Computed values

Crystal  Space group  Case  Method  Result
WMo2Si6  C222, #21  (001) plane strained biaxially by -1.5%  GGA-PBE  a 4.551 angstrom; unit-cell parameter b 7.876 angstrom; c lattice constant 6.689 angstrom; crystal density 7.539 g/cm3; nearest-neighbor distance averaged over all atoms 2.579 angstrom; minimum distance from Mo to its nearest neighbors 2.586 angstrom
W5Mo2  Fmmm, #69  -  PET-OMat-S (machine-learned potential)  minimum optical phonon frequency ω_min at the Γ point (imaginary modes negative) 58.74 cm⁻¹
RuCo2Ni2Si10  I4mm, #107  at 4 GPa  GGA-PBEsol  (V − V_0)/V_0 -2.085 %
trigonal tellurium  -  under biaxial strain of +2% in the (0001) plane, other dimensions fixed  PBEsol+D3(BJ)  strain energy E_s 7.433 meV atom⁻¹; average in-plane stress (tensile positive) 1.760 GPa